Computed values

TaMo₂CN₂ (11-20) (space group P-6m2), thickness t = 4.3 Å
functional: r2SCAN+SOC
E_vac − EF: 4.18 eV

NbW₃Mo₂ (1 1 0) (space group Imma), thickness t = 8.1 Å
functional: MS0
E_vac − EF: 3.99 eV

YTi2Co2 (space group I4/mmm), (100) surface, 4.1 Å film
functional: LDA
E_vac − EF: 2.28 eV

Pt2AuZn6 (space group C2/m), (010) surface, 7.6 Å film
functional: HSE06
E_vac − EF: 4.38 eV

HfZrS₂Te₂, 2D slab
functional: PBEsol
E_vac − EF: 5.14 eV

Ca₃PtAl₃Sn₂ (10-10) (space group P-62m), thickness t = 6.3 Å
functional: PBEsol
E_vac − EF: 3.57 eV

Pd4Ag5 (space group I4/mmm), (001) surface, 6.0 Å film
functional: r2SCAN+D3(BJ)
remark: doubtful: the k-mesh, or the interpolation on it, may be too coarse
E_vac − EF: 4.65 eV

HfPdCu, slab cut parallel to the (110) plane, ~7 Å thick
functional: r2SCAN
E_vac − EF: 4.33 eV

Pd4Ge (space group Cmmm), (100) surface, 6.0 Å film
functional: r2SCAN
E_vac − EF: 4.80 eV

SrIrNiZn, slab cut parallel to the (11-20) plane, ~8 Å thick
functional: r2SCAN
E_vac − EF: 3.80 eV

BaScAu (1 0 1) (space group P4/nmm), thickness t = 12.1 Å
functional: r2SCAN+SOC
E_vac − EF: 3.03 eV

LaPtPdGa₂ (1 0 0) (space group P4/nmm), thickness t = 4.3 Å
functional: r2SCAN
E_vac − EF: 3.12 eV

V₂CuGa (0 1 0) (space group P2₁/m), thickness t = 6.2 Å
functional: LDA
E_vac − EF: 4.28 eV

V₇Co₆ (10-11) (space group R-3m), thickness t = 4.0 Å
functional: vdW-DF2
E_vac − EF: 4.58 eV

Ir₂CuZn (1 1 0) (space group P4mm), thickness t = 3.8 Å
functional: LDA
E_vac − EF: 4.64 eV

NbRhNi (space group Amm2), (100) surface, 13.5 Å film
functional: MS0
E_vac − EF: 4.46 eV

YbPb₃ (1 1 1) (space group Pm-3m), thickness t = 8.3 Å
functional: HISS+SOC
E_vac − EF: 3.77 eV

Fe₃Ga, slab cut parallel to the (10-10) plane, approximately 13 Å thick, with Co on the outermost Fe sites
functional: HSEsol
remark: doubtful
E_vac − EF: 4.86 eV

UPS (space group P4/nmm), (100) surface, 7.4 Å film
functional: PBEsol+SOC
E_vac − EF: 4.00 eV

PtAu₂ (11-20) (space group P-3m1), thickness t = 5.7 Å
functional: HSE06
remark: doubtful
E_vac − EF: 5.12 eV

Zr6C5 (space group C2/m), (110) surface, 4.7 Å film
functional: r2SCAN
E_vac − EF: 2.75 eV

HfCu₄Zn₄ (1 0 0) (space group I4/mmm), thickness t = 8.4 Å
functional: r2SCAN+SOC
E_vac − EF: 4.55 eV

VCr₄Al (1 0 1) (space group P4/mmm), thickness t = 5.5 Å
functional: PBEsol
E_vac − EF: 4.12 eV

kotulskite (PdTe) (space group P6₃/mmc), (11-20)-oriented surface, thickness t = 6.2 Å
functional: r2SCAN
E_vac − EF: 4.75 eV

Pt₅Cu₄ (1 0 0) (space group I4/mmm), thickness t = 4.0 Å
functional: HSE06
E_vac − EF: 4.92 eV

Ca₂PdAl₃ (10-10) (space group P6₃/mmc), thickness t = 14.5 Å
functional: HSE03
E_vac − EF: 2.94 eV

Ru₄CuAl₅ (1 0 1) (space group P4/mmm), thickness t = 11.8 Å
functional: BEEF-vdW
E_vac − EF: 4.13 eV

PtPd₄Cu₄ (0 0 1) (space group I4/mmm), thickness t = 5.6 Å
functional: r2SCAN
E_vac − EF: 4.94 eV

Nb₃MoRu (0 0 1) (space group Cmcm), thickness t = 9.0 Å
functional: vdW-DF-cx
E_vac − EF: 4.06 eV

Sc₂RuSn (1 1 0) (space group P4/mmm), thickness t = 9.1 Å
functional: HSE03
E_vac − EF: 3.96 eV

BaMnPtO₆ (11-20) (space group P312), thickness t = 7.7 Å
functional: r2SCAN
E_vac − EF: 5.90 eV

Ir₅Rh₄ (1 0 0) (space group I4/mmm), thickness t = 16.1 Å
functional: r2SCAN+SOC
E_vac − EF: 4.70 eV